Computed values

monoclinic In3GaPAs3 in Cm, under biaxial strain of +2% in the (001) plane by HSEsol → calculated band gap 0.29 eV
cubic Laves phase ScAl2 by rSCAN → calculated band gap 0.00 eV; vs experiment: band gap 0 eV (C15 (Cu2Mg type), a metal, no gap)